{"compound": "perovskite-type SrTiO3 in which barium replaces 1 of the strontium atoms in 8 formula units", "system": "stress-free, space group P1, pseudocubic axes a ≤ b ≤ c", "method": "LDA", "remark": "not checked against measurements", "lattice parameter a [angstrom]": 3.861, "b-axis lattice constant [angstrom]": 3.862, "lattice parameter c [angstrom]": 3.875, "formula-unit volume [Å3]": 57.79, "average cation–anion–cation bond angle between linked octahedra [°]": 173.8}
{"compound": "gaseous Sn(nBu)Cl", "system": "name: butylchlorotin", "method": "ωB97M-V//ωB97X-D3(BJ)", "remark": "not checked against measurements", "adiabatic ionization potential [eV]": 7.95}
{"compound": "the product complex of the gas-phase reaction HN(CH3)2 + Si(OH)3(Si(OH)3) → SiH(OH)3 + Si(OH)3(N(CH3)2)", "system": "singlet; second reactant: a molecular model of an oxygen vacancy, which is an Si-Si bond; surface modeled: silica", "method": "ωB97M-V//ωB97X-D3(BJ)", "remark": "not checked against measurements", "H_rel (298 K, separated reactants as zero) [kJ/mol]": -148.1}
{"compound": "a-Al2O3 slab with 7.2 surface OH per nm²", "system": "bis(tert-butylimido)bis(dimethylamido)molybdenum adsorbed on a full inhibitor layer of acetylacetone (enol) (bound by Hacac + OH* → C5H7O2* + H2O; 3.6 per nm²), less one molecule per cell,, 1.11 nm² cell", "method": "r2SCAN+rVV10", "remark": "not checked against measurements; crowded by its periodic images; one patch of a glass that a learned potential made; the slab has a lower form", "energy change on adsorption of the intact molecule (negative if bound) [eV]": -1.08}
{"compound": "hydrogen-terminated Si(001)-2×1 surface", "system": "reaction GeH2(g) + H* → GeH3* (insertion in a surface bond) at a surface Si atom, 2.36 nm² cell", "method": "transition-state theory on ωB97M-V//r2SCAN+rVV10", "remark": "not checked against measurements", "log10 of the surface reaction rate constant in s⁻¹, starting from the adsorbed state, at 400 °C": 10.3, "log10 of the surface reaction rate constant in s⁻¹, starting from the adsorbed state, at 600 °C": 11.1, "log10 of the surface reaction rate constant in s⁻¹, starting from the adsorbed state, at 800 °C": 11.5, "log10 of the surface reaction rate constant in s⁻¹, starting from the adsorbed state, at 1000 °C": 11.9}
{"compound": "gaseous SeH(iPr)", "system": "name: hydrido(isopropyl)selenium", "method": "PBE0-D3(BJ)//ωB97X-D3(BJ)", "remark": "not checked against measurements; not a one-electron transition, so may not be a spectrum's first strong band; the ion is at best metastable", "vertical detachment energy of the anion (weakly bound fragments) [eV]": 2.20}
{"compound": "gas-phase ion-pair process e⁻ + GaF(OH)2 → GaF(OH)⁺ + OH⁻ + e⁻", "method": "r2SCAN-D4//ωB97X-D3(BJ)", "remark": "not checked against measurements", "E_th (thermochemical, 0 K) [eV]": 11.11}
{"compound": "gaseous Pd(guan)2", "system": "guan: N,N'-diisopropyl-2-dimethylamidoguanidinato", "method": "ωB97M-V//PBE0-D3(BJ)", "multiplicity of the most stable spin state": 1}
{"compound": "SiCl3N(C(CH3)(NCH3))(CH3) on the CoSi(100) surface terminated by both Co and Si", "method": "optB88-vdW//rev-vdW-DF2", "remark": "the same calculation in rev-vdW-DF2 missed its lab check; a lower, chelated state may have been missed", "adsorption energy ΔE_ads (exothermic negative) [eV]": -1.40, "formation energy relative to CH4(g), NH3(g), SiH4(g), HCl(g) and H2(g) [eV]": -0.09}
{"compound": "α-As2Te3", "space_group": "C2/m", "system": "Sn on As's site, on the 4i site with 6 Te neighbours at a mean 2.87 Å", "method": "r2SCAN+rVV10 with HSE06 band edges", "remark": "a charge may not be stable; such peaks were too low in GaN; this method missed its lab check on levels", "photoluminescence peak energy for radiative recombination of a valence-band hole with the defect in charge state -1 [eV]": 0.40}
{"compound": "B2 RhIn", "system": "r2SCAN structure", "method": "LAK + Boltzmann transport with a constant mean free path", "remark": "not checked against measurements; the lattice has imaginary phonons at 295 K in one or more functionals", "orbital contribution to the transverse MR ratio (3-axis avg., B·λ = 100 T·nm) [%]": 0.76, "orbital contribution to the transverse MR ratio (3-axis avg., B·λ = 1000 T·nm) [%]": 29, "longitudinal orbital magnetoresistance Δρ/ρ at Bℓ = 100 T nm, averaged over three axes [%]": 0.083, "longitudinal orbital magnetoresistance Δρ/ρ at Bℓ = 1000 T nm, averaged over three axes [%]": 1.9}
{"compound": "Na–Pd pair (neutral atoms, isolated)", "system": "lowest electronic state found, relative to the separate atoms", "method": "scalar-relativistic r2SCAN", "remark": "not checked against measurements", "interaction potential at an internuclear distance of 1.1 Å [eV]": 53.44, "interaction potential at an internuclear distance of 1.2 Å [eV]": 33.53, "interaction potential at an internuclear distance of 1.3 Å [eV]": 20.89, "interaction potential at an internuclear distance of 1.4 Å [eV]": 12.97, "interaction potential at an internuclear distance of 1.5 Å [eV]": 7.989, "interaction potential at an internuclear distance of 1.6 Å [eV]": 4.823}
{"compound": "Al2Y", "space_group": "Fd-3m", "system": "r2SCAN structure", "method": "r2SCAN + SOC", "ρ₀λ product (constant mean free path approximation) [×10⁻¹⁶ Ω m²]": 17.5}
{"compound": "an isolated pair of neutral H and Se atoms", "system": "lowest electronic state found, relative to the separate atoms", "method": "scalar-relativistic CCSD(T)", "remark": "not checked against measurements", "interaction potential at an internuclear distance of 0.05 Å [eV]": 6614.7, "interaction potential at an internuclear distance of 0.07 Å [eV]": 4147.6, "interaction potential at an internuclear distance of 0.1 Å [eV]": 2435.7, "interaction potential at an internuclear distance of 0.125 Å [eV]": 1701.8, "interaction potential at an internuclear distance of 0.15 Å [eV]": 1241.3, "interaction potential at an internuclear distance of 0.2 Å [eV]": 712.0}
{"compound": "(0001) surface of β-Si3N4 with NH2 and NH coverages of 6.0 and 6.0 nm⁻²", "system": "surface N atom (bonded to H and Si, and to Hf of the adsorbate; donating an H bond to N; level with the adsorbate-free surface's top heavy atom) beside the adsorbed product of the step N-Hf(C5H5)(NMe2)2* + NH3 → N-Hf(C5H5)(NH2)(NMe2)* + HNMe2 (earlier: HfCp(NMe2)3 binds at N-H and loses NMe2 as HNMe2), coverage 0.67 per nm²", "method": "r2SCAN on r2SCAN+rVV10 geometries", "remark": "the product may have lower forms", "N Bader charge (ground state) [e]": -1.82, "QTAIM charge of N in the presence of the core hole, including the hole's charge [e]": -1.49}
{"compound": "gas-phase reaction InEt2(hmds) → InEt2 + hmds", "system": "hmds: bis(trimethylsilyl)amido", "method": "ωB97M(2)//PBE0-D3(BJ)", "remark": "not checked against measurements", "BDE at 298 K [kJ/mol]": 364.0}
{"compound": "hexagonal boron nitride", "system": "K_B defect", "method": "r2SCAN+rVV10 with HSE06 band edges + a polaron self-interaction correction", "remark": "such peaks were too low in GaN", "vertical emission energy for radiative electron capture by the -1 state [eV]": 1.19}
{"compound": "periclase (magnesium monoxide)", "system": "V_Mg–N_O pair, charge -2, spin 1/2, about C4v symmetry, nucleus: N with 5 Mg at 2.09 to 2.10 Å, part of the defect and with the most spin", "method": "DD-PBE0 on HSE06 geometries", "isotropic ¹⁴N hfcc [MHz]": 22.3, "axial part b of the ¹⁴N hyperfine interaction (A∥ = a_iso + 2b) [MHz]": 37.6, "e²Qq/h (¹⁴N) [MHz]": 6.79, "integrated spin magnetization in the atom's Voronoi volume [electrons]": 0.857}
{"compound": "CH3C* dissociation to CH2C* + H* at the (211) surface of rhodium", "method": "r2SCAN+rVV10//rev-vdW-DF2", "remark": "not checked against measurements; the slab's lower magnetic state isn't used", "ΔE_rxn (species adsorbed separately) [eV]": -0.18}
{"compound": "non-crystalline silicon oxycarbide containing 9 atom % C but no H (simulation cell Si42C10O64)", "system": "one NO molecule, at one cell's bottleneck, centred 2.82 Å from the nearest atom of the undisturbed glass, closest contact N to O 2.87 Å", "method": "r2SCAN+rVV10", "remark": "not checked against measurements; the glass is a bond-switching model; the search can miss sites where the gas takes an electron or reacts; what the saddle joins is unconfirmed; the top is approximate, as no saddle converged", "permeation activation energy E_P (maximum along the most favorable pathway through the glass, measured from the free gas) [eV]": -0.21, "diffusion activation energy E_D (maximum along the most favourable pathway through the glass, measured from the most stable site) [eV]": 0.14, "ZPE correction to the permeation barrier [eV]": 0.02}
{"compound": "Ga2O3 in the amorphous phase", "system": "O atom (neighbours Ga at 1.87 Å (which has 5 O), Ga at 1.96 Å (5 O), Ga at 1.97 Å (5 O)), defect-free, quenched sample 2, 1 eV broadening, energy scale calibrated to ZnO's measured peak", "method": "LAK with a full core hole on r2SCAN geometries", "remark": "such values missed their lab check; a learned potential made the glass", "O K-edge absorption threshold (taken at a cross-section of 0.25 Mb) [eV]": 532.43, "E_centroid (O K-edge XAS, 528–548 eV) [eV]": 538.97, "E_peak (O K-edge XAS, peak 1 of 4) [eV]": 534.0, "O K-edge absorption peak energy (2nd of 4 peaks) [eV]": 538.1, "hν at O K-edge XAS peak 3 of 4 [eV]": 540.4, "X-ray absorption peak energy E_p (O K edge, 4th of 4 peaks) [eV]": 545.4}
{"compound": "La + La system (two neutral atoms in free space)", "system": "lowest electronic state found, classical scattering by the repulsive part of the potential, by centre-of-mass energy", "method": "scalar-relativistic r2SCAN", "remark": "not checked against measurements", "diffusion cross section at 100 eV [Å²]": 6.39, "diffusion cross section at 300 eV [Å²]": 3.98, "diffusion cross section at 1000 eV [Å²]": 2.15, "diffusion cross section at 3000 eV [Å²]": 1.15}
{"compound": "bare hexagonal La2O3(0001)", "system": "reaction HfCl4 → HfCl3* + Cl* (dissociative adsorption), 1.20 nm² cell", "method": "r2SCAN+rVV10", "remark": "the saddle may be that of another motion", "q_B(reacting La, TS) [e]": 2.09, "q_B(reacting O, TS) [e]": -1.30, "q_B(reacting Hf, TS) [e]": 2.42, "q_B(reacting Cl, TS) [e]": -0.77}
{"compound": "amorphous phase of Os2Al3", "system": "melt-quenched, atoms at rest", "method": "LDA + Kubo-Greenwood on PBEsol geometries", "remark": "the same calculation in r2SCAN missed its lab check on glasses; the true value may be far higher, owing to localization; a learned potential made the glass", "ρ(T → 0) [micro-ohm cm]": 289}
{"compound": "amorphous In-Zn oxide (In:Zn = 1:2)", "system": "O atom (neighbours Zn at 1.92 Å (which has 4 O), In at 2.02 Å (4 O), In at 2.05 Å (5 O); 2.64 Å from the defect) at an O vacancy holding one H (charge +1; as H on metal; the missing O was bonded to 3 In and 1 Zn; nearest metals Zn at 2.1 Å, In at 2.1 Å, In at 2.6 Å, In at 3.1 Å and In at 3.2 Å)", "method": "HSE06 on r2SCAN geometries", "remark": "such values missed their lab check; a learned potential made the glass", "C_Q (e²qQ/h) of ¹⁷O [MHz]": 5.46, "quadrupolar asymmetry": 0.16}
{"compound": "reaction Co(iPr-amd)* → Co(CH3CH(CH3)NC(CH2)NCH(CH3)CH3)* + H* on Si-terminated CoSi2(111)", "system": "iPr-amd: N,N'-diisopropylacetamidinate", "method": "optB88-vdW//rev-vdW-DF2", "remark": "the same calculation in rev-vdW-DF2 missed its lab check", "reaction barrier measured from the adsorbed reactant [eV]": 1.75}
{"compound": "monoclinic indium gallium zinc oxide (InGaZnO4)", "space_group": "P2/m, No. 10", "system": "V_Zn–Sn_Ga pair, Ga and Zn ordered in rows, charge 0, spin 1/2, about C1 symmetry, nucleus: O with 1 Zn at 2.01 Å and 3 In at 2.14 to 2.18 Å, 2.72 Å from the atom with the most spin", "method": "r2SCAN on HSE06 geometries", "remark": "this charge is never the stable one; the sign means little, as η is near 1", "nuclear quadrupole coupling constant of ¹⁷O [MHz]": 0.99}
{"compound": "Mo(N(CH3)2)4 adsorbed on Mo(110) precovered with 4.6 NH per nm²", "system": "1.75 nm² cell", "method": "rev-vdW-DF2", "remark": "this method missed its lab check on clean surfaces; an adsorbed state may be short-lived", "adsorption energy relative to that on the clean surface (positive = destabilized) [eV]": 1.09}
{"compound": "bare WC(0001), ending in W", "system": "reaction Ru(EtCp)2 → C14H17Ru* + H* (by C-H scission; Ru(EtCp)2 = bis(ethylcyclopentadienyl)ruthenium) at a full inhibitor layer of aniline (bound by aniline → C6H6N* + ½ H2; 3.4 per nm²), 0.88 nm² cell", "method": "rev-vdW-DF2//r2SCAN+rVV10", "remark": "not checked against measurements; an unconfirmed saddle; other bonds change too", "ΔE‡ relative to the separated reactants [eV]": 0.74, "TS energy on the inhibited surface relative to that on the uninhibited surface, each at its best site [eV]": 3.21}
{"compound": "reaction NbBr5(g) + Si2Cl6(g) + 11/2 H2(g) → NbSi2(s) + 5 HBr(g) + 6 HCl(g)", "method": "rev-vdW-DF2", "remark": "this method missed its lab check, putting depositions too far uphill", "reaction energy (electronic) [eV]": 6.37, "ΔG_rxn (200 °C, each gas at 1 bar) [eV]": 3.77, "ΔG_rxn (300 °C, each gas at 1 bar) [eV]": 3.25, "ΔG_rxn (400 °C, each gas at 1 bar) [eV]": 2.74}
{"compound": "vacuum-separated HfO2 (010) slab containing 8 cation planes and constructed from the non-centrosymmetric orthorhombic structure (space group Pca2_1)", "system": "polar axis c, with 2 H2O taken up on each face per 26 Å² cell", "method": "HSE06 on r2SCAN+rVV10 geometries", "remark": "the same calculation in r2SCAN+rVV10 missed its lab check", "E_surf (mean of both faces, relative to the crystal and free H2O at 0 K) [J/m²]": -0.1, "ΔE_ads per H2O vs. the bare slab (exothermic if negative) [eV]": -1.643}
{"compound": "gas-phase reaction SiCl2(CH3)2 → SiCl(CH2)(CH3) + HCl", "method": "RPBE//PBE0-D3(BJ)", "remark": "not checked against measurements", "ΔH_r(T = 298 K) [kJ/mol]": 291.6}